Calculated properties

amorphous InGaZnO₄ with a low mass density of 5.53 g cm⁻³, O atom (bonded to 1 In, 1 Ga and 1 Zn; 3.42 Å from the defect) at an O vacancy (charge +2; the missing O was bonded to 2 In and 1 Ga; nearest metals In at 2.2 Å, Ga at 2.3 Å, In at 2.4 Å, In at 3.3 Å and Ga at 3.6 Å) / DFT (r2SCAN) (remark: not checked against measurements; a learned potential made the glass; without the cell's charged background, about 0.2 eV higher per unit of positive charge; with the core hole its sign may differ) / initial-state O 1s core-level shift (CLS) from the mean O binding energy in the defect-free film: 0.53 eV / O 1s BE shift (initial state only, same atom, defective minus pristine): 0.22 eV